Computed values

## wurtzite AlN (P63mc), Mg on Al's site next to Y on Al's site, charge 0, spin 1/2, about Cs symmetry, nucleus: Y with 5 N at 2.14 to 2.81 Å, part of the defect, 2.17 Å from the atom with the most spin
HSE06 results
remark: the isotropic part lacks core polarization
A_iso(⁸⁹Y): -23.5 MHz
A_dip(⁸⁹Y) (A∥ = A_iso + 2A_dip): -13.2 MHz

## underdense amorphous InGaZnO4 of density 5.24 g/cm³, Ga atom (with a share of the trapped electrons; neighbours O at 1.86, 1.93 and 1.93 Å; nearest metal Ga at 2.55 Å; 1.32 Å from the defect) at an O vacancy (charge 0; the missing O was bonded to 2 Ga and 1 Zn; nearest metals Ga at 1.3 Å, Ga at 1.5 Å, Zn at 3.1 Å, Ga at 3.9 Å and In at 3.9 Å)
r2SCAN results
remark: such values missed their lab check; a learned potential made the glass
⁷¹Ga NMR quadrupolar coupling parameter C_Q: -14.1 MHz
EFG asymmetry parameter η: 0.59

## a-In–Ga–Zn–O with cation ratio In:Ga:Zn = 5:1:6, In atom (with a share of the trapped electrons; neighbours O at 2.11, 2.14, 2.23 and 2.51 Å; nearest metal Zn at 2.83 Å; 1.56 Å from the defect) at an O vacancy with one H 3.3 Å away (charge -1; as H on metal; the missing O was bonded to 2 In and 2 Zn; the metals nearest to the vacant site are In at 1.6 Å, Zn at 1.8 Å, Zn at 2.0 Å, Zn at 2.3 Å and Zn at 3.6 Å)
LAK on r2SCAN geometries results
remark: such values missed their lab check, which had only other elements; a learned potential made the glass; it may ionize in a larger cell; metals trap two of the electrons, and in HSE06 such forms are almost never as stable as charge +1
¹¹⁵In quadrupolar coupling constant C_Q: 278 MHz
EFG asymmetry parameter η: 0.44

## single Ti atom adsorbed at an A-type, square-microfaceted step of Os(0001)
transition-state theory on RPBE with r2SCAN+rVV10's prefactor results
remark: the same calculation in r2SCAN+rVV10 missed its lab check on barriers
adatom jump rate per path on the terrace at 25 °C: 1.6e+06 s⁻¹
adatom jump rate per path on the terrace at 100 °C: 3e+07 s⁻¹
adatom jump rate per path on the terrace at 250 °C: 8.8e+08 s⁻¹
adatom jump rate per path on the terrace at 400 °C: 5.7e+09 s⁻¹

## Ti(0001) (clean surface), C atom (in C5HF4O2; bonded to 2 C and O, and to Ti of the surface) of reacted hexafluoroacetylacetone (enol) (split into C5HF4O2 (on Ti), 2 × F (on Ti) and H (on Ti)), areal coverage of 0.84 per square nanometer
RPBE ΔSCF on r2SCAN+rVV10 geometries results
remark: its lab check passed, but had no case like this; other products may be lower
C 1s binding energy (referenced to the Fermi level, calibrated to one measured line): 286.33 eV

## previously adsorbate-free (110) face of rutile-structure GeO2 in which 2 fluorine atoms take the place of each of 0.9 oxygen atoms per nm², reaction O(surface) + 2 HF(g) → 2 F(surface) + H2O(g), in-plane supercell area: 1.07 nm2
RPBE//r2SCAN+rVV10 results
remark: not checked against measurements; sensitive to the slab's thickness
mean energy of reaction for building up this coverage from zero: -1.01 eV

## gaseous IrCp(PF3), name: (cyclopentadienyl)(trifluorophosphine)iridium
binary-encounter-Bethe (BEB) theory on G0W0 levels//ωB97X-D3(BJ) results
remark: not checked against measurements; a ground state's spin is unsure
ionization rate constant K_iz for Maxwellian electrons at T_e = 2 eV: 1.3e-15 m³/s
ionization rate constant K_iz for Maxwellian electrons at T_e = 3 eV: 7.8e-15 m³/s
ionization rate constant K_iz for Maxwellian electrons at T_e = 5 eV: 4e-14 m³/s
ionization rate constant K_iz for Maxwellian electrons at T_e = 10 eV: 1.8e-13 m³/s

## alpha-Al2O3 (R-3c), Mo on Al's site, charge +1, spin 1, about C1 symmetry, nucleus: Al with 6 O at 1.85 to 1.98 Å, 3.55 Å from the atom with the most spin, mean of 2 alike
DD-PBE0 on HSE06 geometries results
aluminum-27 nuclear quadrupole coupling eQV_zz/h: 1.55 MHz
∫(ρ↑ − ρ↓) dV over the atom's Voronoi cell: 0.003 electrons

## O vacancy close to the GaN(0001)/Al2O3 interface, 2.9 Å into the amorphous Al2O3 from interface 2, the N face, (000-1), of GaN against Al2O3, total charge +1, reaction: H in the O vacancy → the vacancy + H on a nearby anion
HSE06 + transition-state theory with a kT/h prefactor results
remark: one path at one site in one model; the products have a lower arrangement; not checked against measurements
log10 of the reverse-reaction rate per second with zero-point vibrational energy correction, 125 °C: 8.1
log10 of the reverse-reaction rate per second with zero-point vibrational energy correction, 400 °C: 10.3

## wurtzite ZnO:La with 4.17% cation-site substitution and 2.08% of cation sites vacant for charge compensation, fully relaxed, single Zn45La2O48 SQS
r2SCAN+rVV10 results
mean wurtzite internal parameter u: 0.3784

## gaseous ZrOF, name: fluorooxozirconium
binary-encounter-Bethe (BEB) theory on G0W0 levels//ωB97X-D3(BJ) results
remark: not checked against measurements
ionization rate constant K_iz for Maxwellian electrons at T_e = 2 eV: 6.2e-16 m³/s
ionization rate constant K_iz for Maxwellian electrons at T_e = 3 eV: 3.2e-15 m³/s
ionization rate constant K_iz for Maxwellian electrons at T_e = 5 eV: 1.5e-14 m³/s
ionization rate constant K_iz for Maxwellian electrons at T_e = 10 eV: 6.2e-14 m³/s

## hydroxylated (111) surface of bixbyite-type In2O3, bearing 3.4 bridging OH groups per square nanometre, reaction O-H* + InMe2(OiPr) → O-InMe(OiPr)* + CH4 (first ligand exchange), 1.78 nm² simulation cell
transition-state theory on ωB97M-V//r2SCAN+rVV10 results
remark: r2SCAN+rVV10 missed its lab check on barriers
common logarithm of the rate constant in s⁻¹ for the adsorbed reactant to cross the barrier at 100 °C: -9.2
common logarithm of the rate constant in s⁻¹ for the adsorbed reactant to cross the barrier at 200 °C: -4.4
common logarithm of the rate constant in s⁻¹ for the adsorbed reactant to cross the barrier at 300 °C: -1.3
common logarithm of the rate constant in s⁻¹ for the adsorbed reactant to cross the barrier at 400 °C: 0.9

## Ta(110) (clean surface), F atom (in F4Mo; bonded to Mo, and to Ta of the surface; one of 4 alike) of reacted MoF6 (split into F4Mo (on Ta) and 2 × F (on Ta)), areal coverage of 0.81 per square nanometer
PBEsol ΔSCF on r2SCAN+rVV10 geometries results
remark: not checked against measurements; other products may be lower
F 1s binding energy shift relative to F bonded to Mo in gas-phase MoF6 (work function of the adsorbate-free surface added): -3.55 eV

## gaseous SiH3(NH2), name: aminosilane
binary-encounter-Bethe (BEB) theory on G0W0 levels//ωB97X-D3(BJ) results
remark: not checked against measurements
ionization rate constant K_iz for Maxwellian electrons at T_e = 2 eV: 1.5e-16 m³/s
ionization rate constant K_iz for Maxwellian electrons at T_e = 3 eV: 1.4e-15 m³/s
ionization rate constant K_iz for Maxwellian electrons at T_e = 5 eV: 9.7e-15 m³/s
ionization rate constant K_iz for Maxwellian electrons at T_e = 10 eV: 5.2e-14 m³/s

## (Ca, Hf) co-substituted perovskite BaTiO3 (1 Ca on Ba sites and 1 Hf on Ti sites per 8 formula units), one quasi-random supercell, stress: none, space group: R3m, pseudocubic axes: a ≤ b ≤ c
r2SCAN+rVV10 results
remark: not checked against measurements; includes local shifts around the defects
mean Ti polar displacement along the a axis: 0.104 Å
b component of the average Ti polar displacement: 0.104 Å
average Ti polar off-centering along c: 0.104 Å

## α-cristobalite SiO2(101) with 4.9 single silanols per nm², band of the bend of OH bonded to Hf (mixed with the torsion of OH bonded to Si; one mode per cell) at the reacting site after the step Hf-O-H* + ZrCl4 → Hf-O-ZrCl3* + HCl (earlier: HfCl4 binds at O-H and loses Cl as HCl, then H2O replaces the grafted group's Cl with OH, releasing HCl (three times)), 1.6 nm² cell
PBEsol results
remark: not checked against measurements; the product may have lower forms
infrared band strength per cell for out-of-plane polarisation: 8.7 km/mol

## Al(C2H5)3 adsorbed on Al-terminated θ-CuAl2(001) precovered with 3.3 (Cp) per nm², periodic surface cell of 1.83 square nanometres
optB88-vdW//rev-vdW-DF2 results
remark: the same calculation in rev-vdW-DF2 missed its lab check on clean surfaces; the clean surface's cell may differ in width; it binds differently on the clean surface
adsorption energy difference from the bare surface (positive if weaker): 0.04 eV

## hexagonal Ru (P63/mmc, #194), Si-Si pair (Si on Ru's site), separated by 4.69 Å, their lattice sites by 4.69 Å, 2 host atoms adjacent to both, 96-site supercell
RPBE on rescaled r2SCAN geometries results
remark: the same calculation in r2SCAN missed its lab check on indium's pairs in Cu and Ag; the interaction reaches far, so further shells and periodic images may matter
pair binding energy (positive when binding is favorable): 0.045 eV

## otherwise H-terminated Ge(001)-(2×1), reaction SiF4(g) → SiF3* + F* (dissociative adsorption) at the two atoms of one dimer (bare Ge and bare Ge), 2.56 nm² simulation cell
r2SCAN+rVV10 results
remark: not checked against measurements
adsorption energy before reaction, E(adsorbed) − E(separated): -0.30 eV
reaction energy from separated reactants to product: -0.64 eV

## InAs (F-43m) with Hg on 1.56% of the In sites (2.8×10²⁰ cm⁻³), periodic array of neutral dopants, at the undoped r2SCAN+rVV10 lattice, no spin-orbit coupling
r2SCAN results
remark: the same calculation in HSE06 missed its lab check
increase in the optical gap ΔE_g,opt: 0.196 eV
optical effective mass of the valence-band holes: 0.488 mₑ
ω_p (unscreened): 0.886 eV

## ZnO, Ga at the Zn position next to a Zn vacancy, total spin moment of 1 μB in the 0 charge state and 0 μB in the -1 charge state
r2SCAN results
ΔQ (0/-1): 0.80 amu^½ Å
largest single-atom relaxation between charge states 0 and -1: 0.03 Å

## Si, Fe in an interstitial position, charge-neutral, N↑ − N↓ = 2
HSE06 (partly with r2SCAN force constants) + T-matrix results
remark: not checked against measurements; leaves out scattering by the defect's spin or reorientation; from a small supercell, whose images affect the defect strongly
minimum resonant phonon-scattering frequency, sharp or broad, from the phase shifts δ(ω): 5.5 THz

## hexagonal wurtzite Zn0.67Mg0.33O with 4.17% anion-site Se doping, fully relaxed, single Zn32Mg16O46Se2 SQS
r2SCAN results
remark: not checked against measurements
stiffened longitudinal acoustic velocity along c: 6.64 km s⁻¹

## cubic Sc2O3 (Ia-3, #206), Sc vacancy, Sc site in a shell of 6 O, mean radius 2.12 Å, charge states -1 and -2 with net moments of 0 μB and 1 μB respectively, the -2 state being metastable
HSE06 + one-dimensional multiphonon theory results
remark: one charge is never the lowest (negative U); a lower electronic state was found; the carrier changes its orbital on the way; one vibration describes it poorly; other routes probably dominate; such values missed their lab check badly, and real capture can be far faster
direct NMP hole capture cross section, 300 K, charge state -2: 3.2e-16 cm²
direct NMP hole capture cross section, 150 K, charge state -2: 4.1e-19 cm²
hole capture coefficient C_p at room temperature by direct multiphonon capture, initial charge state -2: 1.4e-09 cm³/s
apparent activation energy E_σ for hole capture at charge -2, from the cross-section near 300 K: 0.17 eV